First-principles data

Crystal	Space group	System	Functional	Remark	Result
Ni8Si	I4/mmm	Zn substituting for Ni (next to 11 Ni and 1 Si), 1 in 24	DFT (PBEsol)	doubtful	total spin moment per cell 4.244 μB
BCa3O3Sb	P63/mmc, no. 194	P-on-O substitution (P(O)), site fraction 1/18	DFT (r2SCAN)	-	calculated maximum gap around the Fermi energy 2.038 eV; calculated energy of the lowest unoccupied state relative to the highest occupied state 0.022 eV
Ta5Ni4P4	P-1	neutral Ni vacancy, 26-atom cell, from the pure elements	DFT (PBEsol)	-	defect formation energy 1.14 eV
SbSeCl	P3m1	sheet, 4 layers	r²SCAN+D3(BJ)	doubtful	work function φ 4.36 eV
Zr4Ru3PtGe4	Pm	-	DFT (PBEsol)	-	formation energy -0.85 eV atom⁻¹
GeV5	Cmmm, no. 65	(010)-oriented surface, 12.2 Å thick film	DFT (r2SCAN)	-	DOS within ~0.2 eV of EF 1.049 states/eV per atom
ScInSe2	R-3m	(11-20) surface, 5.8 Å film	hybrid DFT (HSE06)	-	calculated band gap 1.09 eV
BeTe2Zn	P3m1, no. 156	neutral interstitial Te (Te(i)), vs. pure elements, 36 atoms/cell	hybrid DFT (HSE06)	-	defect formation energy 2.65 eV
BiNiTe	Pmn21, no. 31	(100)-oriented surface, 11.9 Å thick film	DFT (r2SCAN)	-	E_surf 0.63 J/m2
Cd6Se5Te	P31m, no. 157	-	DFT (r2SCAN)	-	V/N 29.9 Å³/atom
SrMgAg2Zn2	P-3m1	(11-20) surface, 6.8 Å film	hybrid DFT (HSE06)	-	work function φ 3.39 eV
Hf3ZrS5Te3	Pm	neutral S vacancy (site 2 of 5), 24-atom cell	HSE06+D3(BJ)	doubtful: the moment doesn't fit the electron count, so bands are partly filled on this k-mesh	calculated energy of the lowest unoccupied state relative to the highest occupied state 0.000 eV; total spin moment per cell 1.5 μB; highest spin moment of any atom 0.250 μB
Ti6O	Cmmm	-	PBEsol+DMFT	-	calculated band gap 0.00 eV
PdNiAu2Sn4	P2/m	Al substituting for Sn (6-fold site), 1 in 16	r²SCAN+SOC	-	DOS within ~0.4 eV of EF 0.395 states/eV per atom
SiAsS	-	neutral As-on-S antisite in a sheet, 36-atom cell	DFT (PBEsol)	-	calculated energy of the lowest unoccupied state relative to the highest occupied state 0.598 eV
NbPd4	I4/m, no. 87	(100)-oriented surface, 15.6 Å thick film	hybrid DFT (HSE06)	-	work function φ 4.25 eV
Zr2PdAl	-	(110) film, about 11 Å thick, with Ga for the outermost Al	hybrid DFT (HSE06)	-	work function φ 3.84 eV
Ba2Ga3Si	P-6m2	-	DFT (PBEsol)	-	formation energy -0.49 eV atom⁻¹
TaRh2	I41/amd	-	EV93	-	DOS within ~0.4 eV of EF 0.568 states/eV per atom
ordered TaW0.5Mo0.5C2	P3m1, no. 156	Nb-on-Ta substitution (Nb(Ta)) (site 1 of 2), site fraction 1/8	DFT (PBEsol)	-	DOS within ~0.4 eV of EF 0.482 states/eV per atom
ScSnTe	P4/nmm	(100) surface, 10.1 Å film	r²SCAN+SOC	-	work function φ 4.52 eV
Ge2SbSr5	Fmmm, no. 69	neutral Ge antisite on the Sb site (Ge(Sb)), supercell size: 32 atoms	hybrid DFT (HSE06)	-	DOS within ~0.4 eV of EF 0.240 states/eV per atom
CoMoTiV	P4mm, no. 99	Fe-on-Co substitution (Fe(Co)), site fraction 1/8	DFT (PBEsol)	-	DOS within ~0.4 eV of EF 0.971 states/eV per atom; spin polarisation near the Fermi level 2.35 %; total spin moment per cell 2.389 μB; highest spin moment of any atom 0.680 μB
D88 Si3Zr5	-	Bi-on-Zr substitution (Bi(Zr)) (8-fold site), 10% Bi substitution	DFT (PBEsol)	-	DOS within ~0.4 eV of EF 0.656 states/eV per atom